Calculated properties

TiAl(101) on HfO2(210) (polar orthorhombic hafnia structure) by r2SCAN+rVV10 with HSE06 band edges => n-type Schottky barrier height 1.81 eV
a-Hf0.8Al0.2O1.9 in contact with GaAs by r2SCAN with hybrid band edges (remark: a learned potential made the glass; this method failed its lab check) => conduction-band offset ΔE_c (insulator minus the semiconductor) 2.229 eV, valence-band offset ΔE_v (barrier for holes from the semiconductor into the insulator) 2.929 eV
Ag on GaSb(001) by r2SCAN with HSE06 band edges (remark: this method failed a lab check: a barrier's change between two contacts on one III–V crystal; this method failed a lab check: a barrier's change between two nitrides or other such compounds on Si or Ge) => n-type Schottky barrier height 0.39 eV, p-type Schottky barrier height 0.14 eV [measured: Ag on GaSb: Schottky barrier for electrons = 0.45 eV (300 K, n-type; average where reported values spread)]
Cr3Si on Si(110), with Al segregation by r2SCAN with HSE06 band edges (remark: this method failed its lab check) => n-type Schottky barrier height 0.49 eV, p-type Schottky barrier height 0.63 eV
Al(111)/Si-terminated La2SiO5(010) (X1 oxyorthosilicate type) by r2SCAN+rVV10 => interfacial distance 2.08 Å
cubic ScAuSn(110)/rhombohedral RbNdSe2(10-14) stack by r2SCAN+rVV10 => work of separation W_sep 0.89 J/m², shortest nearest-neighbour distance across the interface 2.64 Å, interface dipole Δ 1.44 eV
trigonal Ta2C(01-11)/rhombohedral KLuS2(10-14) Schottky contact by r2SCAN+rVV10 with HSE06 band edges (remark: this method failed a lab check: a barrier's change between two metals on one substrate) => n-type Schottky barrier height 0.82 eV, p-type Schottky barrier height 2.46 eV
orthorhombic MgSiN2(010)/orthorhombic Rh2O3(100) stack by r2SCAN+rVV10 => work of separation W_sep 3.64 J/m², shortest nearest-neighbour distance across the interface 1.77 Å, interface dipole Δ -0.19 eV
orthorhombic ZrSi2(010)/tetragonal WO3(001) stack by r2SCAN+rVV10 (remark: this method failed a lab check: work of separation) => work of separation W_sep 2.19 J/m²
interface of Cd0.75Mg0.25S with Zn0.1875Mg0.8125S0.625Te0.375, pseudomorphic on InP(001) by HSE06+SOC => conduction-band edge of the second layer above that of the first layer 1.007 eV, valence-band edge of the first layer above that of the second layer -0.864 eV, computed band gap E_g of the first layer 2.536 eV, computed band gap E_g of the second layer 2.679 eV
Ag(001)/ZrO2(111) (baddeleyite structure) by r2SCAN+rVV10 (remark: this method failed a lab check: a work of adhesion's change between two substrates) => work of separation W_sep 0.71 J/m², W_ad (capped at 2γ_metal) 0.71 J/m², contact angle (CA) 117 degrees [measured: Ag on ZrO2: work of adhesion = 0.43 J/m² (liquid metal)]